{"compound": "Mo2P", "space_group": "P-62m", "system": "(30-32) surface", "method": "r2SCAN", "E_surf [J m-2]": 1.49}
{"compound": "Sn2SbAs3", "space_group": "Imm2", "method": "r²SCAN+rVV10", "cell volume per atom [Å³ per atom]": 24.0}
{"compound": "K2CdSiTe4", "space_group": "I-42m", "method": "r²SCANh, of the electrons alone, at long wavelengths", "linear birefringence": 0.357, "RI": 2.395}
{"compound": "BaSnS", "space_group": "P4/nmm", "system": "(112) surface", "method": "r²SCAN+rVV10", "E_surf [J m-2]": 0.07}
{"compound": "2H-AlP", "method": "time-dependent LDA", "main EELS peak energy (TDDFT) [eV]": 16.6}
{"compound": "ordered Sn₀.₅Ge₀.₅Se", "space_group": "No. 14", "method": "HSE06", "calculated band gap [eV]": 1.29}
{"compound": "CaV₂O₆", "space_group": "No. 60", "method": "r²SCAN+U", "cell volume per atom [Å³ per atom]": 11.3}
{"compound": "tetragonal Ta", "space_group": "No. 136", "system": "(110) slab", "method": "r2SCAN", "E_vac − EF [eV]": 4.20, "expt.": "Ta (bcc, Im-3m): work function = 4.8 eV (single crystal, (110) face, thermionic emission)"}
{"compound": "TiWIr₂Pt₂Zn₂", "space_group": "No. 115", "method": "r2SCAN", "remark": "the magnetic order is undecided", "largest atom-resolved magnetic moment [μB]": 0.09, "saturation magnetisation μ_0M_s [T]": 0.01, "magnitude of the spin polarization at the Fermi level [%]": 27, "energy of the lowest non-ferromagnetic order relative to the ferromagnetic state [meV per magnetic atom]": 1}
{"compound": "CuVO₂", "space_group": "No. 166", "system": "temperature: 300, grain: 50", "method": "Boltzmann equation in PET-OMat, on a structure that the potential relaxed and DFT didn't", "off-diagonal fraction κOD/κL at 300 K (phonon Boltzmann transport, MLFF) [%]": 1.15, "fractional four-phonon scattering rate Γ4/Γ_tot of heat-carrying phonons at 300 K from the Boltzmann transport equation (BTE) using an ML interatomic potential [%]": 19.1, "MFP below which phonons contribute 50% of κ_lat at 300 K (ML potential, BTE) [nm]": 17.2, "lattice thermal conductivity along the a axis at 300 K from the Boltzmann transport equation with a machine learning interatomic potential [W/m-K]": 13.14, "lattice thermal conductivity κb at 300 K from BTE calculations with an ML potential [W/m-K]": 13.14, "c-axis lattice thermal conductivity at 300 K from the Boltzmann transport equation with a machine-learned potential [W/m-K]": 23.35}
{"compound": "SrLaTaVO₆", "space_group": "No. 7", "method": "r²SCAN+U", "formation energy [eV atom⁻¹]": -3.32}
{"compound": "CsInTe₂", "space_group": "No. 140", "system": "temperature: 300", "method": "r²SCAN+rVV10", "κL along the highest-κ direction at 300 K (r2SCAN, BTE) [W/m-K]": 2.08, "directionally averaged lattice thermal conductivity κl at 300 K for a monoisotopic composition (Peierls–Boltzmann equation, r2SCAN) [W/m-K]": 1.30, "Γ_4ph/Γ_total of heat-carrying phonons at 300 K (r2SCAN, BTE) [%]": 11.7, "MFP below which phonons contribute 50% of κ_lat at 300 K (r²SCAN, BTE) [nm]": 12.2, "κL along a at 300 K (BTE, r2SCAN) [W/m-K]": 0.90, "phonon thermal conductivity along b at 300 K from r²SCAN Boltzmann transport calculations [W/m-K]": 0.90}
{"compound": "ScMnCo₄Al₂", "space_group": "No. 166", "system": "(011̄5) slab", "method": "r2SCAN", "E_surf [J m-2]": 2.20}
{"compound": "KMgPO₄", "space_group": "No. 4", "system": "ISPIN = 1", "method": "r2SCAN", "cell volume per atom [Å³ per atom]": 14.5}
{"compound": "Li₆PdH₈", "space_group": "No. 225", "method": "r2SCAN", "crystallographic density Dx [g cm⁻³]": 2.00, "energy above the convex hull of competing phases [meV per atom]": 60, "cohesive energy Ec [eV atom⁻¹]": 2.51, "electronic density of states at the Fermi level N(EF) [per eV per atom]": 0.09}
{"compound": "Nb₃W", "space_group": "No. 225", "method": "r2SCAN", "bulk modulus B [GPa]": 208}
{"compound": "Ca₃Hg₃Sb₄", "space_group": "No. 220", "system": "temperature: 300, bands: hse06, carriers: electrons, doping: 19", "method": "perturbation theory (r²SCAN)", "ion-clamped dielectric constant passed to AMSET": 25.2}
{"compound": "SrSc₃Te₆", "space_group": "No. 12", "system": "spin-orbit: if heavy", "method": "Ziman's formula (on r²SCAN's electron-phonon coupling, with PBEsol's spin-orbit correction)", "d ln ρe-ph/dT at T = 300 K (r2SCAN, SOC-corrected where applicable) [% per K]": 0.356}
{"compound": "Pd₅SnSi", "space_group": "No. 123", "method": "r2SCAN", "net magnetization [μ_B/atom]": 0.00}
{"compound": "orthorhombic PdSe₂", "method": "r2SCAN", "bulk modulus B [GPa]": 34}
{"compound": "VBO₄", "space_group": "No. 20", "method": "r2SCAN", "crystallographic density Dx [g cm⁻³]": 2.55, "energy above the convex hull of competing phases [meV per atom]": 20, "cohesive energy Ec [eV atom⁻¹]": 6.16}
{"compound": "Mg₃Nb₆O₁₁", "space_group": "No. 164", "method": "Boltzmann equation in the hybrid HSE06", "relative coherence contribution to the lattice thermal conductivity at 300 K (BTE, HSE06) [%]": 1.74, "κph anisotropy ratio (max/min, 300 K, HSE06-BTE)": 1.22, "phonon thermal conductivity κph in the direction where it is lowest, from the Boltzmann equation with HSE06 at 300 K [W/m-K]": 17.13, "average phonon linewidth as a percentage of frequency at 300 K from a BTE calculation at the HSE06 level [%]": 0.73, "κl,avg (HSE06, T = 300 K) [W/m-K]": 19.7}
{"compound": "Na6Tb8O12(O2)3", "space_group": "P21/c", "method": "r²SCAN0", "remark": "4f levels left out", "calculated minimum direct band gap [eV]": 6.08}
{"compound": "CuAl₄BSe₈", "space_group": "No. 216", "method": "r2SCAN", "blueshift of the highest-frequency Raman-active mode under 1% linear compression [cm^-1]": 15.3}